Simulation summary

DFT (r2SCAN) run on Ir4FeY2P3 (space group C222), Co substitutional on Ir (Co_Ir) (site 2 of 3), 1 of 12 replaced finished: ΔE_sub = 0.5 eV
r²SCAN-L run on delafossite CuAlO2 (space group R-3m), Se substituting for Al, 1 in 7 (remark: doubtful: it includes the strain energy of another functional's geometry) finished: ΔE_sub = 10.0 eV
DFT (r2SCAN) run on IrNb3 (space group Pm-3n), Al substitutional on Ir (Al_Ir), 1 of 8 replaced finished: ΔE_sub = 1.0 eV
DFT (r2SCAN) run on L12 AgPt3 (space group Pm-3m), Nb substitutional on Pt (Nb_Pt), 1 of 24 replaced finished: ΔE_sub = -2.1 eV
DFT-LDA run on CaSr2NAs (space group Imma), Bi substitutional on As (Bi_As), 1 of 8 replaced finished: ΔE_sub = 0.2 eV
MACE-MPA-0 (machine-learned potential) run on GaIn6As7 (space group P1), Te substitutional on As (Te_As) (site 3 of 4), 1 of 14 replaced finished: ΔE_sub = 0.2 eV
PET-OMat-S (machine-learned potential) run on Al3Ga2BAs6 (space group Pm), In substitutional on Ga (In_Ga) (site 2 of 2), 1 of 4 replaced finished: ΔE_sub = 0.5 eV
rev-vdW-DF2 run on ZnHgCd2Se4 (space group Amm2), In substitutional on Cd (In_Cd), 1 of 8 replaced (remark: doubtful: it includes the strain energy of another functional's geometry) finished: ΔE_sub = 0.5 eV
SevenNet-0 (machine-learned potential) run on RhNb3 (space group P4/mmm), W substitutional on Nb (W_Nb) (next to 8 Nb), 1 of 24 replaced finished: ΔE_sub = 0.0 eV
hybrid DFT (HSE06) run on Ni6In2N (space group Fm-3m), Ge substituting for In, 1 in 8 finished: ΔE_sub = 0.0 eV
DFT (PBEsol) run on Cd3Mg3SSe5 (space group Cm), Li substitutional on Mg (Li_Mg) (site 2 of 3), 1 of 9 replaced finished: ΔE_sub = 1.5 eV
SevenNet-l3i5 (machine-learned potential) run on chalcopyrite copper gallium sulfide, Ge substitutional on Ga (Ge_Ga), 1 of 8 replaced finished: ΔE_sub = 1.4 eV
r²SCAN+D3(BJ)+SOC run on In7P2Sb5 (space group P1), Ge substitutional on Sb (Ge_Sb) (site 5 of 5), 1 of 10 replaced (remark: doubtful: it includes the strain energy of another functional's geometry) finished: ΔE_sub = 0.8 eV
hybrid DFT (HSE06) run on NbHf4TiC6 (space group P3m1), N substitutional on C (N_C) (site 1 of 6), 1 of 24 replaced (remark: doubtful: it includes the strain energy of another functional's geometry) finished: ΔE_sub = -2.2 eV
PET-OMat-S (machine-learned potential) run on 1T-titanium ditelluride (space group P-3m1), Bi substitutional on Te (Bi_Te), 1 of 18 replaced (remark: doubtful: it includes the strain energy of another functional's geometry) finished: ΔE_sub = 1.3 eV
PET-OMAD-S (machine-learned potential) run on ZrHfAsP (space group P-3m1), Ta substitutional on Hf (Ta_Hf), 1 of 8 replaced finished: ΔE_sub = 1.4 eV
r²SCAN+rVV10 run on AlB2P2As (space group C2), Sb substitutional on P (Sb_P) (next to 2 Al and 2 B), 1 of 12 replaced finished: ΔE_sub = 1.6 eV
mBEEF run on BiAg2BaP (space group P4/nmm), Au substitutional on Ag (Au_Ag) (4-fold site), 1 of 16 replaced (remark: doubtful: it includes the strain energy of another functional's geometry) finished: ΔE_sub = 0.0 eV
hybrid DFT (HSE06) run on LaZnIn (space group P63mc), Hg substituting for In, 1 in 8 (remark: doubtful: it includes the strain energy of another functional's geometry) finished: ΔE_sub = 0.4 eV
DFT (r2SCAN) run on Mo2WNb (space group F-43m), Zr substitutional on W (Zr_W), 1 of 8 replaced finished: ΔE_sub = 0.4 eV
DFT (r2SCAN) run on T′-phase lanthanum cuprate, Cl substitutional on O (Cl_O) (4-fold site), 1 of 20 replaced finished: ΔE_sub = 1.5 eV
PET-OMAD-S (machine-learned potential) run on Ga4Au3IrLa2 (space group C222), Pt substitutional on Au (Pt_Au) (5-fold site), 1 of 9 replaced finished: ΔE_sub = -0.7 eV
DFT (r2SCAN) run on hexagonal tantalum diboride, P substitutional on B (P_B), 1 of 16 replaced finished: ΔE_sub = 4.0 eV
DFT-LDA run on Hf2Ta2SSe7 (space group P3m1), Nb substituting for Ta (next to 3 S and 3 Se), 1 in 6 (remark: doubtful: it includes the strain energy of another functional's geometry) finished: ΔE_sub = -0.1 eV
SevenNet-l3i5 (machine-learned potential) run on Pt2CaO4 (space group P42/mmc), Sb substitutional on Pt (Sb_Pt), 1 of 8 replaced finished: ΔE_sub = -1.8 eV
optB88-vdW run on Zr2CaTeO8 (space group Cmmm), Y substitutional on Ca (Y_Ca), 1 of 4 replaced (remark: doubtful: it includes the strain energy of another functional's geometry) finished: ΔE_sub = -1.9 eV
DFT (PBEsol) run on Sc2FeCo3 (space group R-3m), Au substituting for Fe, 1 in 4 finished: ΔE_sub = 0.0 eV
PET-MAD-S 1.6 (machine-learned potential) run on WO3 (space group Pm-3m), Ag substituting for W, 1 in 8 finished: ΔE_sub = 14.1 eV
r²SCAN+D3(BJ) run on germanium diselenide (space group C2/m), Te substitutional on Se (Te_Se), 1 of 24 replaced finished: ΔE_sub = 0.5 eV
OFR2 run on ThSi2-type YSi2 (space group I41/amd), Sb substituting for Si, 1 in 36 (remark: doubtful: it includes the strain energy of another functional's geometry) finished: ΔE_sub = 1.1 eV
SG4 run on scheelite-type LuVO4 (space group I41/a), Y substituting for Lu, 1 in 4 finished: ΔE_sub = -0.3 eV
optB88-vdW run on AgNCO (space group P21/m), Be substitutional on N (Be_N), 1 of 12 replaced (remark: doubtful: it includes the strain energy of another functional's geometry) finished: ΔE_sub = 1.8 eV